Simulation summary

Calculations on a (001)-oriented surface of Ti₅Nb₃ (Pmm2) with the study of adsorption in HSE06+D4 (starting from r2SCAN's structures) yield an energy of adsorption of hydrogen from D4-corrected HSE06 of -0.97 eV.
Calculations on the (102) surface of Al2GeS (I-42d) (slab: large) with the study of adsorption in HSE06+D4 (starting from r2SCAN+rVV10's structures) yield an energy of adsorption of hydrogen from D4-corrected HSE06 of -0.43 eV.
Calculations on a (102)-oriented surface of Cu₃Be (P4/mmm) with the study of adsorption in HSE06+D4 (starting from r2SCAN's structures) yield an energy of adsorption of hydrogen from D4-corrected HSE06 of -0.52 eV.
Calculations on a (110)-oriented surface of Ba₂NiUO₆ (Fm3̄m) with the study of adsorption in HSE06+D4 (starting from r2SCAN's structures) yield an energy of adsorption of hydrogen from D4-corrected HSE06 of -0.89 eV.
Calculations on the (101) surface of α-Ta5Si3 (I4/mcm) with the study of adsorption in HSE06+D4 (starting from r2SCAN's structures) yield an energy of adsorption of hydrogen from D4-corrected HSE06 of -1.24 eV.
With the study of adsorption in HSE06+D4 (starting from r2SCAN's structures), we obtain for a (201̄)-oriented surface of Zr₅S₂ (C2/c) an energy of adsorption of hydrogen from D4-corrected HSE06 of -1.27 eV.
With the study of adsorption in HSE06+D4 (starting from r2SCAN's structures), we obtain for a (011̄2)-oriented surface of ScAlCO (R3̄m) (remark: at this coverage) an energy of adsorption of hydrogen from D4-corrected HSE06 of -0.31 eV.
With the study of adsorption in HSE06+D4 (starting from r2SCAN's structures), we obtain for a (100)-oriented surface of Pd₈Bi₂Sb (C2/m) an energy of adsorption of hydrogen from D4-corrected HSE06 of -0.30 eV, an energy of adsorption of sulfur from D4-corrected HSE06 of -0.90 eV and a hydrogen adsorption energy minus sulfur adsorption energy using HSE06 with the D4 dispersion correction of 0.60 eV.
With the study of adsorption in HSE06+D4 (starting from r2SCAN's structures), we obtain for a (001)-oriented surface of stannite-type Cu₂CdSiTe₄ (remark: at this coverage) an energy of adsorption of hydrogen from D4-corrected HSE06 of 0.92 eV.
With the study of adsorption in HSE06+D4 (starting from r2SCAN+rVV10's structures), we obtain for a (001)-oriented surface of Hg₂SnSe₄ (I4̄) (remark: at this coverage) an energy of adsorption of hydrogen from D4-corrected HSE06 of 0.62 eV.
Calculations on the (100) surface of Mo5C2 (C2/c) with the study of adsorption in HSE06+D4 (starting from r2SCAN's structures) yield an energy of adsorption of hydrogen from D4-corrected HSE06 of -0.72 eV, an energy of adsorption of chlorine from D4-corrected HSE06 of -2.18 eV and a hydrogen adsorption energy minus chlorine adsorption energy using HSE06 with the D4 dispersion correction of 1.47 eV.
Calculations on a (100)-oriented surface of Cu₂CdSiSe₂S₂ (C2) with the study of adsorption in HSE06+D4 (starting from r2SCAN's structures) yield an energy of adsorption of hydrogen from D4-corrected HSE06 of 1.41 eV.
Calculations on a (100)-oriented surface of CaRuSi₂ (P2₁/m) with the study of adsorption in HSE06+D4 (starting from r2SCAN's structures) yield an energy of adsorption of hydrogen from D4-corrected HSE06 of -0.39 eV, an energy of adsorption of nitrogen from D4-corrected HSE06 of -0.59 eV and a hydrogen adsorption energy minus nitrogen adsorption energy using HSE06 with the D4 dispersion correction of 0.19 eV.
With the study of adsorption in HSE06+D4 (starting from r2SCAN's structures), we obtain for a (001)-oriented surface of La₃Ta₂P₂N₄ (I4/mmm) an energy of adsorption of hydrogen from D4-corrected HSE06 of 0.72 eV, an energy of adsorption of chlorine from D4-corrected HSE06 of -0.55 eV and a hydrogen adsorption energy minus chlorine adsorption energy using HSE06 with the D4 dispersion correction of 1.28 eV.
Calculations on a (101̄)-oriented surface of Hf₅ZrN₆ (C2/m) with the study of adsorption in HSE06+D4 (starting from r2SCAN's structures) yield an energy of adsorption of hydrogen from D4-corrected HSE06 of -0.76 eV.
Calculations on a (110)-oriented surface of Pd₂Cu₃ (P4/mmm) with the study of adsorption in HSE06+D4 (starting from r2SCAN's structures) yield an energy of adsorption of hydrogen from D4-corrected HSE06 of -0.68 eV, a CO adsorption energy (HSE06+D4) of -1.86 eV and an E_ads(H) − E_ads(CO) (HSE06+D4) of 1.18 eV.
Calculations on a (001)-oriented surface of W₃Be₂B₂ (Immm) with the study of adsorption in HSE06+D4 (starting from r2SCAN's structures) (remark: on one of two sides that nearly tie) yield an energy of adsorption of hydrogen from D4-corrected HSE06 of -0.69 eV.
Calculations on a (102)-oriented surface of ordered Cd₀.₅Zn₀.₅Te (I4̄2d) with the study of adsorption in HSE06+D4 (starting from r2SCAN's structures) yield an energy of adsorption of hydrogen from D4-corrected HSE06 of 1.68 eV.
Calculations on a (110)-oriented surface of copper(I) tetracyanoborate (CuBC₄N₄) (P4̄3m) with the study of adsorption in HSE06+D4 (starting from r2SCAN's structures) yield an energy of adsorption of hydrogen from D4-corrected HSE06 of 0.84 eV.
With the study of adsorption in HSE06+D4 (starting from r2SCAN's structures), we obtain for the (11-20) surface of CuPO3 (R-3) an energy of adsorption of hydrogen from D4-corrected HSE06 of 0.59 eV.
Calculations on a (100)-oriented surface of rock-salt zirconium carbide (Fm3̄m) with the study of adsorption in HSE06+D4 (starting from r2SCAN's structures) yield an energy of adsorption of hydrogen from D4-corrected HSE06 of -0.80 eV, an energy of adsorption of chlorine from D4-corrected HSE06 of -0.56 eV and a hydrogen adsorption energy minus chlorine adsorption energy using HSE06 with the D4 dispersion correction of -0.24 eV.
With the study of adsorption in HSE06+D4 (starting from r2SCAN's structures), we obtain for a (001)-oriented surface of Sr₂Pd₃Sb₃ (Immm) (remark: on one of two sides that nearly tie) an energy of adsorption of hydrogen from D4-corrected HSE06 of 0.16 eV and an E_ads(H) − E_ads(CO) (HSE06+D4) of 0.64 eV.
Calculations on a (101̄1)-oriented surface of α-titanium with the study of adsorption in HSE06+D4 (starting from r2SCAN's structures) yield an energy of adsorption of hydrogen from D4-corrected HSE06 of -1.48 eV, an OH adsorption energy (HSE06+D4) of -2.95 eV and an E_ads(H) − E_ads(OH) (HSE06+D4) of 1.47 eV.
Calculations on the (10-11) surface of Nb3Mo3AlSn (R3) with the study of adsorption in HSE06+D4 (starting from r2SCAN's structures) yield an energy of adsorption of hydrogen from D4-corrected HSE06 of -1.24 eV, an energy of adsorption of nitrogen from D4-corrected HSE06 of -2.54 eV and a hydrogen adsorption energy minus nitrogen adsorption energy using HSE06 with the D4 dispersion correction of 1.30 eV.
Calculations on a (111)-oriented surface of dihafnium nitride (Hf₂N) (P4₂/mnm) with the study of adsorption in HSE06+D4 (starting from r2SCAN's structures) yield an energy of adsorption of hydrogen from D4-corrected HSE06 of -1.39 eV.
Calculations on the (101) surface of L10 CuAu (P4/mmm) with the study of adsorption in HSE06+D4 (starting from r2SCAN's structures) yield an energy of adsorption of hydrogen from D4-corrected HSE06 of -0.08 eV, an energy of adsorption of sulfur from D4-corrected HSE06 of -0.99 eV and a hydrogen adsorption energy minus sulfur adsorption energy using HSE06 with the D4 dispersion correction of 0.91 eV.
With the study of adsorption in HSE06+D4 (starting from r2SCAN's structures), we obtain for a (110)-oriented surface of Ta₃Si (P4₂/n) an energy of adsorption of hydrogen from D4-corrected HSE06 of -1.13 eV.
Calculations on a (011)-oriented surface of diniobium carbide (Nb₂C) (Pnma) with the study of adsorption in HSE06+D4 (starting from r2SCAN's structures) yield an energy of adsorption of hydrogen from D4-corrected HSE06 of -1.45 eV.
Calculations on a (101)-oriented surface of LaSnO (P4/nmm) (slab: large) with the study of adsorption in HSE06+D4 (starting from r2SCAN+rVV10's structures) yield an energy of adsorption of hydrogen from D4-corrected HSE06 of -0.07 eV.
Calculations on a (110)-oriented surface of SmHf₂N₃ (I4/mmm) with the study of adsorption in HSE06+D4 (starting from r2SCAN's structures) yield an energy of adsorption of hydrogen from D4-corrected HSE06 of -0.65 eV, an energy of adsorption of nitrogen from D4-corrected HSE06 of -0.40 eV and a hydrogen adsorption energy minus nitrogen adsorption energy using HSE06 with the D4 dispersion correction of -0.25 eV.
Calculations on a (0001)-oriented surface of Hf₂PSe₂ (R3̄m) with the study of adsorption in HSE06+D4 (starting from r2SCAN's structures) yield an energy of adsorption of hydrogen from D4-corrected HSE06 of 1.11 eV.
With the study of adsorption in HSE06+D4 (starting from r2SCAN's structures), we obtain for a (101̄1)-oriented surface of Ba₂Au₁₇ (R3̄m) (remark: on one of two sides that nearly tie) an energy of adsorption of hydrogen from D4-corrected HSE06 of -0.06 eV, a CO adsorption energy (HSE06+D4) of -0.48 eV and an E_ads(H) − E_ads(CO) (HSE06+D4) of 0.42 eV.